| compound | space group | method | remark | ΔH<sub>f</sub> [eV per atom] |
|---|---|---|---|---|
| tetragonal NbTaN | P4/nmm | GGA-PBEsol | - | -0.8 |
| tetragonal AlGaMg<sub>6</sub> | P4/mmm | SevenNet-l3i5 (machine-learned potential) | - | 0.0 |
| monoclinic Sn<sub>4</sub>Ag<sub>2</sub>Pd | C2/m | PET-OMat-S (machine-learned potential) | - | -0.2 |
| triclinic C<sub>16</sub>H<sub>20</sub>Te<sub>2</sub> | P-1 | rVV10 | - | -0.1 |
| orthorhombic MgPb<sub>2</sub>SbP | Cmc2<sub>1</sub> | r²SCAN | - | -0.2 |
| NbPt6Sn | P4/mmm | SCAN+rVV10 | - | -0.6 |
| orthorhombic BiLa<sub>4</sub>Mg<sub>4</sub>Sb<sub>3</sub>O<sub>2</sub> | Amm2 | MACE-MPA-0 (machine-learned potential) | - | -1.4 |
| trigonal CoMoW | P3m1 | rSCAN | doubtful: it includes the strain energy of another functional's geometry | 0.4 |
| tetragonal GaAlRh<sub>2</sub>Fe<sub>2</sub>Ti<sub>2</sub> | P-4m2 | TPSS | doubtful: it includes the strain energy of another functional's geometry | -0.7 |
| Al2NP | Pmn21 | r²SCAN | - | -0.9 |
| ThPb | I41/amd | r²SCAN+SOC | - | -0.4 |
| tetragonal Sc<sub>5</sub>SiS<sub>4</sub> | I4/m | r²SCAN | - | -1.9 |